DFT-HSE06 predicts that the Ag4TiSc(110) surface in P4/mmm (d_slab = 9.7 Å) has a magnetic moment of 0.29 μB per atom.

optB88-vdW predicts that Pt3Fe3V2 in C222 (remark: doubtful) has a magnetic moment of 0.65 μB per atom.